Calculated properties

formula  space group  method  mixing energy relative to K$_{2}$PdH$_{6}$ and Cs$_{2}$PdH$_{6}$ in the Fm$\bar{3}$m structure [meV atom⁻¹]
cesium potassium palladium hydride (CsKPdH$_{6}$)  F$\bar{4}$3m, no. 216  LAK  22.63